Ge3Hf3N8 in P-6, no. 174, (0001) biaxial strain, ε = +1%; DFT (PBEsol); atomic volume 14.8 A^3/atom